Computed values

When β-CuCNS (space group R3m) (uniaxial [11-20] strain of -1.6%) is calculated with GLLB-SC, the hole effective mass (harmonic mean over directions) is 0.726 m₀.
When downeyite (SeO2) is calculated with HSE06+D3, the a-axis length is 8.418 Å, the c-axis length is 5.059 Å, the theoretical density is 4.112 g/cm3 and the mean NN distance is 1.679 Å. When it is measured, a = 8.35, c = 5.08 Å (selenolite, 299 K, X-ray diffraction) and the density is 4.161 g/cm³ (downeyite, X-ray).
We ran PET-OMAD-S (machine-learned potential) on In6WO12 (space group R-3) (+3.6% uniaxial strain along [0001], other dimensions held) and found that its E_strain is 12.21 meV per atom and its tension-positive uniaxial stress is 8.272 GPa.
We ran DFT-LDA on orthorhombic Al1 Ga4 In1 N6 (space group Pmm2) and found that its calculated minimum direct band gap is 1.458 eV.